DFT results

Calculations on germanium-doped c-BN (F-43m) (Ge on 6.25% of B sites, 5.3×10²¹ Ge atoms per cm³) (neutral dopants arranged periodically, fixed undoped r2SCAN cell, without spin-orbit interaction) with TASK on r²SCAN geometries (remark: not checked against measurements) yield a mean energy of the Ge s level in the conduction band (above the valence band edge) of 8.36 eV, a bottom of the Ge s level in the conduction band (above the valence band edge) of 8.22 eV, a top of the Ge s level in the conduction band (above the valence band edge) of 8.44 eV, a filling of the Ge s level in the conduction band of 0.0 % and a share on Ge of the Ge s level in the conduction band of 33 %.